First-principles data

high-temperature monoclinic BiPO4, (0 1 0) surface, O termination above BiPO2, from the bulk band edges
functional: DFT (r2SCAN)
ionization potential: 7.82 eV